Compound, Space group, System, Method, Remark, Result
tetragonal Y2PdAg, P4/mmm, (110) in-plane biaxial strain of -1%, r2SCAN+SOC, -, "energy relative to the unstrained cell 1.676 meV/atom; mean in-plane stress, positive in tension -1.213 GPa"
monoclinic LuSbO4, P2/c, -, PET-OMAD-S (machine-learned potential), -, bulk modulus 108 GPa
hexagonal NaSnN, P6_3mc, -, MN15, -, calculated smallest direct gap 3.953 eV
orthorhombic TiTeS2, Pmn2_1, -, LDA, doubtful: it includes the strain energy of another functional's geometry, energy of mixing from TiS3 and TiTe3 in the P21/m structure -13.88 meV/atom
hexagonal InSnSb, P6_3mc, "ε_[0001] = +2.4%, uniaxial", LDA, -, density of states within about 0.2 eV of the Fermi level 0.443 states/eV per atom
BaZn2Sn3, P6/mmm, -, SevenNet-0 (machine-learned potential), -, volume 27.6 Å³/atom
orthorhombic Zr3NiN, Cmcm, -, PET-OMAD-S (machine-learned potential), -, shear modulus (Hill average) 64.26 GPa; Young's modulus (Hill average) 168.3 GPa; highest zone-centre vibration of the computed cell 509.3 cm⁻¹; Poisson's ratio (Hill average) 0.309; longitudinal speed of sound in a polycrystal 5.646 km/s; transverse speed of sound in a polycrystal 2.965 km/s
orthorhombic Ga2Sc2BN5, Imm2, -, PBEsol, without LO-TO splitting, highest zone-center phonon 859 cm-1